Ag8Hg7CrSb8Se16 (P1) was studied in r2SCAN+rVV10, where its magnetic moment enhancement for a volume increase of 1% equals -0.08 %.